Simulation summary

Compound & System & Method & Remark & Result \\
\hline
Ti(OiPr)4 adsorbed on bare Ir(111) & coverage 0.63 per nm², intact & r2SCAN+rVV10 & - & min. d(O–Ir), adsorbate O to surface Ir 2.18 Å; largest Δr(Ti–O) upon adsorption 0.072 Å; largest Δr(C–O) upon adsorption 0.030 Å; largest Δr(C–H) upon adsorption 0.023 Å \\
amorphous InGaZnO4 of low density (5.53 g/cm³) & O atom (bonded to 3 Ga; 2.79 Å from the defect) at an O vacancy holding one H (charge +1; as H on metal; the missing O was bonded to 1 In, 1 Ga and 1 Zn; nearest metals Zn at 1.9 Å, In at 2.1 Å, Ga at 2.7 Å, Zn at 3.4 Å and Zn at 3.4 Å) & r2SCAN & such values missed their lab check; a learned potential made the glass; includes a lasting rearrangement of the glass & ¹⁷O quadrupole coupling constant (C_Q) -3.53 MHz; EFG asymmetry parameter η 0.63 \\